First-principles data

When Nb2AuC [P6_3/mmc] is calculated with r2SCAN, the density is 10.95 g/cm³, the energy above competing phases is -8 meV/atom and the states at Fermi level is 0.51 per eV per atom.

When LaSc3O6 [P6_3/m] is calculated with PBE, the density is 4.44 g/cm³ and the cohesive energy is 6.99 eV/atom.

When C8H6O4S2 [P-1] is calculated with r²SCAN+D4, the density is 1.74 g/cm³ and the energy above competing phases is 175 meV/atom.

When ordered NiTe0.5Se0.5 [P-6m2] is calculated with r2SCAN, the density is 7.67 g/cm³, the energy above competing phases is 66 meV/atom, the cohesive energy is 3.73 eV/atom and the states at Fermi level is 0.35 per eV per atom.

We ran r2SCAN on Ba2CaGa2Al2 [Immm] and found that its density is 3.83 g/cm³, its energy above competing phases is 65 meV/atom, its cohesive energy is 3.09 eV/atom and its states at Fermi level is 0.70 per eV per atom.

We ran r2SCAN on Y2PtSn [P2_1/m] and found that its density is 8.13 g/cm³, its energy above competing phases is -2 meV/atom, its cohesive energy is 5.42 eV/atom and its states at Fermi level is 0.25 per eV per atom.

We ran r2SCAN on calcium oxyapatite (Ca10O(PO4)6) and found that its density is 3.09 g/cm³, its energy above competing phases is 3 meV/atom and its cohesive energy is 5.88 eV/atom.

When 4H-BaRhO3 is calculated with r2SCAN, the density is 6.94 g/cm³, the energy above competing phases is 10 meV/atom, the cohesive energy is 5.05 eV/atom and the states at Fermi level is 0.49 per eV per atom.